{"formula": "2H delafossite CuCoO2", "xc": "PBEsol", "ΔHf [eV/atom]": -0.9}
{"formula": "Cu4 Si1", "sg": "I4/m, #87", "xc": "PBEsol", "density ρ [g cm⁻³]": 8.18, "signed distance to the hull of all other phases (positive above) [meV per atom]": 22, "electronic density of states at the Fermi level N(EF) [per eV per atom]": 0.26, "measured": "Cu4 Si1 (phase not stated): density 7.53 g/cm³"}
{"formula": "Co1 Tc3", "sg": "P63/mmc, #194", "xc": "r²SCAN", "remark": "the magnetic order is undecided", "largest atom-resolved magnetic moment [μB]": 0.92, "volume magnetization μ0M [T]": 0.13, "absolute spin polarisation at the Fermi level [%]": 44, "FM stabilisation energy against the most favourable competing order [meV per magnetic atom]": 1}
{"formula": "Dy1 Na1 S2", "sg": "R-3m, #166", "case": "P on the S site", "xc": "r²SCAN+rVV10, against HSE06's band edges", "remark": "4f levels left out", "deepest defect level measured from the nearest band edge [eV]": 1.24, "donor ionisation energy (EC − ED) [eV]": 2.56, "dopant acceptor ionisation energy from the valence-band edge [eV]": 1.24}
{"formula": "Cd1 Ge2 P4 Zn1", "sg": "I-4, #82", "case": "Bi on the Ge site", "xc": "the study of a defect (r²SCAN, against HSE06's band edges)", "E_f(defect) at EF = (EV + EC)/2 for the most favorable chemical potentials [eV]": 1.82, "formation energy of the defect on its preferred site (Fermi level at midgap, most favourable chemical potentials) [eV]": 1.82}
{"formula": "palladseite (Pd17Se15)", "case": "spin-unpolarized", "xc": "r²SCAN", "density ρ [g cm⁻³]": 8.13, "cohesion energy [eV/atom]": 3.74, "electronic density of states at the Fermi level N(EF) [per eV per atom]": 0.426, "measured": "Pd17Se15 (Pm-3m): density 8.34 g/cm³ (X-ray density, X-ray diffraction)"}
{"formula": "pyrite-type CdSe2", "sg": "Pa-3", "xc": "r²SCAN", "ΔHf [eV/atom]": -0.5}
{"formula": "zircon-type tantalum borate", "case": "gap: G0W0, wavelength: 589, thickness: 500", "xc": "r²SCAN", "theoretical Kane energy at the minimum direct band gap [eV]": 0.10}
{"formula": "Cr4 Si5 Zr2", "sg": "Ibam, #72", "xc": "r²SCAN", "largest atom-resolved magnetic moment [μB]": 1.86, "volume magnetization μ0M [T]": 0.00, "absolute spin polarisation at the Fermi level [%]": 0.00, "FM stabilisation energy against the most favourable competing order [meV per magnetic atom]": -63}
{"formula": "SrAl2O4", "sg": "P21", "xc": "G0W0 from r²SCAN", "theoretical minimum direct gap minus fundamental gap from G0W0, excluding exciton binding [eV]": 0.08}
{"formula": "In1 N1 Sc2", "sg": "P63/mmc, #194", "case": "He interstitial", "xc": "r²SCAN", "E_bind (single He interstitial) [eV]": -2.05, "ΔV on adding one He atom [Å3]": 5.2, "change in the cell's net magnetic moment due to a single helium interstitial [μB]": 0.00}
{"formula": "monoclinic strontium cobalt tungstate", "xc": "r²SCAN+U", "density ρ [g cm⁻³]": 6.83, "signed distance to the hull of all other phases (positive above) [meV per atom]": -39}
{"formula": "InAsTe3", "sg": "Cm", "xc": "r²SCAN+rVV10", "total magnetic moment per atom [Bohr magnetons per atom]": 0.0}
{"formula": "Ag4TeO5", "sg": "C2/c", "xc": "HSE06", "theoretical direct gap Eg^dir [eV]": 1.00, "theoretical E_gap with SO coupling [eV]": 0.99}
{"formula": "As1 Sb1 Se3", "sg": "P21/c, #14", "xc": "r²SCAN+rVV10", "density ρ [g cm⁻³]": 5.22, "signed distance to the hull of all other phases (positive above) [meV per atom]": 18, "cohesion energy [eV/atom]": 2.99}
{"formula": "SnTe2 (tin ditelluride)", "sg": "P-3m1, #164", "xc": "r²SCAN+rVV10", "mean atomic volume [Å^3/atom]": 32}